r2SCAN+rVV10 run on P4/nmm NdSF(001) on top of I4̄ Cu₂ZnSnSe₄(100) finished: work of separation W_sep = 0.43 J/m2, closest atomic contact across the interface = 3.13 Å, interfacial dipole energy = 0.60 eV
HSE06 + SOC run on InP/In0.5Al0.25Ga0.25As on InP(001) finished: CBO (second layer relative to the first layer) = -0.062 eV, VBO (first layer relative to the second layer) = -0.309 eV, calculated energy gap of the first layer = 1.384 eV, calculated energy gap of the second layer = 1.013 eV
r2SCAN+rVV10 run on Fm3̄m HfC(100) on top of Fm3̄m ScN(100) (remark: this method failed a lab check: work of separation) finished: work of separation W_sep = 3.58 J/m2
r2SCAN+rVV10 with HSE06 band edges run on C2/m Y₂Si₂O₇(110) contacted by P6₃/mmc Zr(0001) (remark: this method failed a lab check: a barrier's change between two metals on one substrate) finished: Schottky barrier Φn = 1.32 eV, Schottky barrier Φp = 5.30 eV
r2SCAN+rVV10 with HSE06 band edges run on Pm-3m Ni3Si(100) on P42/nmc ZrO2(001) (remark: this method failed a lab check: a barrier's change between two metals on one substrate) finished: Schottky barrier Φn = 1.37 eV, Schottky barrier Φp = 4.33 eV
r2SCAN+rVV10 run on I4/mcm Ni₂B(101) on top of Pnma Ca₃AsN(100) finished: closest atomic contact across the interface = 2.01 Å, interfacial dipole energy = 3.13 eV
HSE06 + SOC run on InAsSb (Sb fraction 0.4375)/AlSb grown on InAs₀.₅₆₂₅Sb₀.₄₃₇₅(001) (remark: a layer has next to no gap) finished: CBO (second layer relative to the first layer) = 1.178 eV, VBO (first layer relative to the second layer) = 0.117 eV, calculated energy gap of the first layer = 0.028 eV, calculated energy gap of the second layer = 1.323 eV
r2SCAN+rVV10 run on monolayer PbI2 on Au(111) finished: Wad (unrelaxed) = 0.395 J/m2, sheet-to-surface distance = 3.08 Å, WF of the contact = 5.188 eV, shift of the vacuum level caused by the 2D overlayer = -0.789 eV
r2SCAN+rVV10 run on P6/mmm LaGa₂(0001) on top of P4/mbm Nb₃Si₂(111) finished: work of separation W_sep = 3.16 J/m2, closest atomic contact across the interface = 2.38 Å, contact potential difference Φ(film) − Φ(substrate) = 0.28 eV
r2SCAN+rVV10 run on P4̄m2 AlGaAs₂(112) [zincblende (110)]/I4̄2d AgInS₂(110) stack, fit 2 (remark: not checked against measurements) finished: VBO (film relative to the substrate) = 0.42 eV, CBO (film relative to the substrate) = 1.00 eV
r2SCAN+rVV10 run on Fm-3m HfO2(111) on Pnma SrY2O4(100) finished: work of separation W_sep = 1.28 J/m2, closest atomic contact across the interface = 2.00 Å, interfacial dipole energy = 1.99 eV
r2SCAN with hybrid band edges run on a-Sc₀.₉Ta₀.₁O₁.₃₇N₀.₁₅ on 1L WSe₂ (remark: a learned potential made the glass; this method failed its lab check) finished: CBO (insulator relative to the semiconductor) = 1.68 eV, VBO (semiconductor relative to the insulator) = 1.401 eV
r2SCAN+rVV10 with HSE06 band edges run on P2₁/c La₂Si₂O₇(011) contacted by I4/mmm Y₂BiO₂(001) (remark: this method failed a lab check: a barrier's change between two metals on one substrate) finished: Schottky barrier Φn = 5.63 eV, Schottky barrier Φp = 1.32 eV
r2SCAN+rVV10 run on Fm3̄m NiSi₂(110) on top of I4̄2d CuBSe₂(101) finished: closest atomic contact across the interface = 2.25 Å, interfacial dipole energy = -0.01 eV
r2SCAN+rVV10 run on P63/mmc PtSn(10-10) on Fm-3m CaO(100) finished: closest atomic contact across the interface = 2.22 Å, interfacial dipole energy = 2.37 eV
a dielectric-dependent hybrid + SOC run on PbSnO₃/KTa₀.₇₅Nb₀.₂₅O₃ grown on NdScO₃(001) (remark: this method failed a lab check: barrier for electrons) finished: CBO (second layer relative to the first layer) = -0.228 eV